crystal	space group	system	functional	remark	result
monoclinic ZrO2	P2_1/c	Y_Zr, charge 0, spin 1/2, about C1 symmetry, nucleus: O with 3 Zr at 2.06 to 2.18 Å, 2.68 Å from the atom with the most spin	r²SCAN on HSE06 geometries	a lower, rearranged state exists; in a test radical the isotropic part was over 25% off the all-electron value	isotropic hyperfine interaction with the oxygen-17 nucleus -14.1 MHz; axial component of the ¹⁷O hyperfine tensor, (A∥ − A_iso)/2 -13.8 MHz
bixbyite Y2O3	-	nearest-neighbor Ge_Y–Hf_Y pair, charge -1, spin 1/2, on the Y site with 6 O at a mean 2.28 Å and the Y site with 6 O at a mean 2.28 Å, about C1 symmetry, nucleus: O with 3 Y at 2.14 to 2.21 Å, 3.39 Å from the atom with the most spin	PBEsol on HSE06 geometries	-	isotropic hyperfine interaction with the oxygen-17 nucleus -10.5 MHz; axial component of the ¹⁷O hyperfine tensor, (A∥ − A_iso)/2 -1.80 MHz; net unpaired spin inside the atomic Voronoi polyhedron 0.025 electrons
α-Al2O3	R-3c	Rh on Al's site, charge +2, spin 1, about C1 symmetry, nucleus: O with 3 Al at 1.90 to 2.08 Å and 1 Rh at 1.95 Å, 1.95 Å from the atom with the most spin	DD-PBE0 on HSE06 geometries	-	isotropic hyperfine interaction with the oxygen-17 nucleus -3.66 MHz; axial component of the ¹⁷O hyperfine tensor, (A∥ − A_iso)/2 -5.53 MHz; ¹⁷O NQCC -5.21 MHz; net unpaired spin inside the atomic Voronoi polyhedron 0.044 electrons
hexagonal GeO2	-	nearest-neighbor F_O–V_O pair, charge 0, spin 1/2, about C1 symmetry, nucleus: O with 2 Ge at 1.73 to 1.78 Å, 1.78 Å from the atom with the most spin, the lower in isotropic coupling's size of 2 such	r²SCAN on HSE06 geometries	this charge is never the stable one; in a test radical the isotropic part was over 25% off the all-electron value	isotropic hyperfine interaction with the oxygen-17 nucleus -29.6 MHz; axial component of the ¹⁷O hyperfine tensor, (A∥ − A_iso)/2 -8.25 MHz
ferroelectric orthorhombic HfO2	-	nearest-neighbor Si_Hf–O_i pair, charge +1, spin 1/2, about C1 symmetry, nucleus: O with 4 Hf at 2.10 to 2.27 Å, 3.47 Å from the atom with the most spin	r²SCAN on HSE06 geometries	the electron may be partly the host's own; in a test radical the isotropic part was over 25% off the all-electron value	isotropic hyperfine interaction with the oxygen-17 nucleus -10.7 MHz; axial component of the ¹⁷O hyperfine tensor, (A∥ − A_iso)/2 -6.63 MHz
HfSiO4	I4_1/amd	nearest-neighbor Al_Si–H_i pair, charge -1, spin 1/2, about C1 symmetry, nucleus: O with 1 Al at 1.75 Å, 1 H at 1.90 Å and 2 Hf at 2.04 to 2.20 Å, 1.9 Å from the atom with the most spin	HSE06	this charge is never the stable one	isotropic hyperfine interaction with the oxygen-17 nucleus -62.1 MHz; axial component of the ¹⁷O hyperfine tensor, (A∥ − A_iso)/2 -20.4 MHz; ¹⁷O NQCC 0.82 MHz; quadrupolar asymmetry parameter η_Q 0.74; net unpaired spin inside the atomic Voronoi polyhedron 0.118 electrons; s-projected spin magnetization within the atom's PAW sphere 0.008 electrons
monoclinic Ga2O3	-	nearest-neighbor Ca_Ga–V_O pair, charge +3, spin 1, on the Ga site with 4 O at a mean 1.84 Å and the O site with 3 Ga at a mean 1.91 Å, about C1 symmetry, nucleus: O with 3 Ga at 1.84 to 1.98 Å, 2.55 Å from the atom with the most spin	PBEsol on HSE06 geometries	-	isotropic hyperfine interaction with the oxygen-17 nucleus -10.6 MHz; axial component of the ¹⁷O hyperfine tensor, (A∥ − A_iso)/2 -14.8 MHz; ¹⁷O NQCC 2.29 MHz; net unpaired spin inside the atomic Voronoi polyhedron 0.185 electrons
rutile (TiO2)	-	Cr_Ti, charge +1, spin 1/2, about C1 symmetry, nucleus: O with 1 Cr at 1.84 Å and 2 Ti at 2.01 to 2.06 Å, 1.84 Å from the atom with the most spin	PBEsol on HSE06 geometries	-	isotropic hyperfine interaction with the oxygen-17 nucleus 2.86 MHz; axial component of the ¹⁷O hyperfine tensor, (A∥ − A_iso)/2 -8.39 MHz; ¹⁷O NQCC -2.57 MHz; net unpaired spin inside the atomic Voronoi polyhedron 0.015 electrons
B1 MgO	-	nearest-neighbor B_Mg–Na_Mg pair, charge -1, spin 1/2, about Cs symmetry, nucleus: O with 6 Mg at 2.05 to 2.12 Å, 4.2 Å from the atom with the most spin, mean of 2 alike	DD-PBE0 on HSE06 geometries	-	isotropic hyperfine interaction with the oxygen-17 nucleus -5.45 MHz; axial component of the ¹⁷O hyperfine tensor, (A∥ − A_iso)/2 -0.35 MHz; ¹⁷O NQCC -0.25 MHz; net unpaired spin inside the atomic Voronoi polyhedron 0.003 electrons
HfZrO4	Pc	nearest-neighbor Mg_Hf–Ta_Hf pair, polar orthorhombic phase, Hf and Zr in alternate (001) planes, charge -2, spin 1/2, about C1 symmetry, nucleus: O with 2 Zr at 2.11 to 2.18 Å, 1 Mg at 2.14 Å and 1 Ta at 2.19 Å, 2.19 Å from the atom with the most spin	HSE06	-	isotropic hyperfine interaction with the oxygen-17 nucleus 0.53 MHz; axial component of the ¹⁷O hyperfine tensor, (A∥ − A_iso)/2 -4.00 MHz; ¹⁷O NQCC 0.97 MHz; quadrupolar asymmetry parameter η_Q 0.40; net unpaired spin inside the atomic Voronoi polyhedron 0.038 electrons; spin-up minus spin-down p occupation in the atom's PAW sphere 0.009 electrons
alpha-quartz SiO2	-	Ir_i, charge +2, spin 1/2, about C1 symmetry, nucleus: O with 2 Si at 1.68 to 1.70 Å and 1 Ir at 2.19 Å, 2.19 Å from the atom with the most spin	HSE06	-	isotropic hyperfine interaction with the oxygen-17 nucleus -2.41 MHz; axial component of the ¹⁷O hyperfine tensor, (A∥ − A_iso)/2 -0.79 MHz; ¹⁷O NQCC 6.47 MHz; quadrupolar asymmetry parameter η_Q 0.44; net unpaired spin inside the atomic Voronoi polyhedron 0.003 electrons; spin-up minus spin-down p occupation in the atom's PAW sphere -0.001 electrons